First-principles data

[r2SCAN+rVV10] a-SiO2 surface with OH coverage of 4.1 nm⁻², etch step (*O)2SiF2 + NH3(g) → (*O)SiF2(NH2) + *OH (NH3 breaking the Si-O back bond; once the site has reacted with 1 HF), at the Si that starts bonded to F at 1.57, F at 1.58, O at 1.59 and O at 1.61 Å, whose 1.59 Å bond breaks, 1.45 nm² cell (remark: one patch of a glass that a learned potential made; one site of one small amorphous model; other bonds change too; the surface is metastable, as it has a lower form; charges from the smooth valence density): total Bader charge of the atoms that came from the gas (with the products adsorbed) = -0.03 e